Within PBEsol, chalcopyrite magnesium germanium phosphide (+1% biaxial strain in the (100) plane) is found to have a calculated band gap of 1.36 eV. As measured, unstrained MgGeP2 (sphalerite, F-43m) has a band gap of 2.0 eV. SeTe$_2$ (P1, No. 1) (+1% biaxial strain in the (001) plane) was studied in rVV10, where its calculated band gap equals 0.22 eV.